{"compound": "amorphous HfO2 film on amorphous Al2O3", "system": "Hf atom (bonded to 6 O at 1.98 to 2.22 Å; 2.3 Å from the defect's centre; 3.7 Å into the amorphous HfO2 from the interface) at an O vacancy (charge +2; 4.1 Å into the amorphous HfO2 from the interface) in a stack", "method": "PBEsol ΔSCF on HSE06 geometries", "remark": "atoms' shifts narrowly missed their lab check; one small model of the interface; the frozen core made Hf's shifts 21% too large in test molecules", "Hf 4f chemical shift relative to the same atom in the absence of the defect [eV]": 0.51, "initial-state part of the defect-induced Hf 4f BE shift (same atom, with vs. without the defect) [eV]": 0.51, "final-state term of ΔE_B(Hf 4f) relative to the same atom in the defect-free model [eV]": 0.00}
{"compound": "zinc-blende Si0.5Ge0.5", "space_group": "F-43m, cubic", "system": "vacancy-B pair (V_Si–B_Ge), ordered compound, not a random alloy, M_tot(q = 0) = 1 μB, M_tot(q = -1) = 2 μB", "method": "HISS", "remark": "the spin is unsure; such values missed their lab check", "E_em for electron capture at q = 0 (vertical, if radiative) [eV]": 0.61, "vertical optical ionization energy, electron to the conduction band, initial charge state -1 [eV]": 0.91, "vertical emission energy for recombination of a valence band hole with the defect in charge state -1 [eV]": 0.45, "vertical optical transition energy for hole ionization at q = 0 [eV]": 0.74}